Computed values

Task: estimate the r2SCAN result for trigonal Al<sub>5</sub>InAs<sub>3</sub>Sb<sub>3</sub> in P3m1, trigonal.
Answer: electron band mass 0.12 mₑ

Q: What does HSE06 give for tetragonal PtBa<sub>3</sub>O<sub>4</sub> in I4/mmm, tetragonal (remark: doubtful)?
A: The electron band mass is 0.72 mₑ.

Q: What does MGGAC give for SrInGeH in P3m1?
A: The electron band mass is 0.28 mₑ.

Task: estimate the LDA result for rhombohedral InYKCsCl<sub>6</sub> in R3, rhombohedral.
Answer: electron band mass 1.00 mₑ